Computed values

Ca2In8Bi [P4/mmm] | r2SCAN meta-GGA | bulk resistivity times mean free path along the axis where the product is largest 15.8 ×10⁻¹⁶ Ω m²
Mg2Ag3In [Cmmm] | r2SCAN meta-GGA | bulk resistivity times mean free path along the axis where the product is largest 13.7 ×10⁻¹⁶ Ω m²
In5Ga5Bi [P-6m2] | r2SCAN meta-GGA | bulk resistivity times mean free path along the axis where the product is largest 19.4 ×10⁻¹⁶ Ω m²
La4Al [C2/m] | r2SCAN meta-GGA | bulk resistivity times mean free path along the axis where the product is largest 36.1 ×10⁻¹⁶ Ω m² | current spin polarisation P -2 %
CaPd3In6 [P21/m] | r2SCAN meta-GGA | bulk resistivity times mean free path along the axis where the product is largest 26.7 ×10⁻¹⁶ Ω m²
SrAl [R-3m] | r²SCAN+rVV10 | bulk resistivity times mean free path along the axis where the product is largest 83.6 ×10⁻¹⁶ Ω m²
YCu8Ga4 [I4/mmm] | r2SCAN meta-GGA | bulk resistivity times mean free path along the axis where the product is largest 15.4 ×10⁻¹⁶ Ω m²
Ta2FeCo9 [P4/mmm] | r2SCAN meta-GGA | bulk resistivity times mean free path along the axis where the product is largest 31.5 ×10⁻¹⁶ Ω m² | current spin polarisation P -29 %